Simulation summary

| Compound | System | Method | Remark | Result |
|---|---|---|---|---|
| bare InP(110) | surface P atom (bonded to 3 In, and to O of the adsorbate; 0.2 Å below the adsorbate-free surface's top heavy atom) beside reacted H2O2 (split into O (on P) and H2O (on In)), coverage 0.68 per nm² | HSE06 ΔSCF on r2SCAN+rVV10 geometries | its lab check passed, but had no case like this; other products may be lower | P 2p3/2 binding energy (referenced to the vacuum level of the adsorbate-free surface, calibrated to one measured line) 134.80 eV; P 2p3/2 core-level shift with respect to the substrate line 1.46 eV |
| bare (10-10)-oriented β-Si3N4 surface | P atom (bonded to 3 H, and to Si of the surface) of intact adsorbed PH3, surface concentration Γ = 0.76 nm⁻² | PBEsol ΔSCF on r2SCAN+rVV10 geometries | its lab check passed, but had no case like this | P 2p3/2 binding energy (referenced to the vacuum level of the adsorbate-free surface, calibrated to one measured line) 138.79 eV |
| α-cristobalite SiO2(101) with 4.9 single silanols per nm² | P atom (in a molecule with no bond to the surface; bonded to 4 O) of intact adsorbed PO(OMe)3, coverage 0.61 per nm² | HSE06 ΔSCF on r2SCAN+rVV10 geometries | its lab check passed, but had no case like this | P 2p3/2 binding energy (referenced to the vacuum level of the adsorbate-free surface, calibrated to one measured line) 140.30 eV |
| pristine iridium (111) substrate | P atom (bonded to 3 Cl, and to Ir of the surface) of intact adsorbed PCl3, surface concentration Γ = 0.98 nm⁻² | RPBE ΔSCF on r2SCAN+rVV10 geometries | its lab check passed, but had no case like this; at best metastable, as a reacted form is lower | P 2p3/2 core-level binding energy relative to E_F (calibrated against one experimental peak) 132.24 eV |